1. MoB3 in R-3m: DFT (r2SCAN) modulus of rigidity 234 GPa, elastic modulus (E) 548 GPa
2. Ni₄MgAs₂ in P4₂/mnm: Meep, on r2SCAN WGP extinction ratio at 365 nm 24.6 dB, WGP transmittance at 365 nm 65 %
3. (101)-oriented Sn₂Rh₂Ac surface in P4/nmm: DFT (r2SCAN) WF 3.22 eV
4. FeMgC₂ in Amm2: DFT (r2SCAN) maximum local moment m_max 1.92 μB, magnetic polarization J 0.00 T, energy gain of the FM state over the most stable alternative spin configuration -18 meV per magnetic atom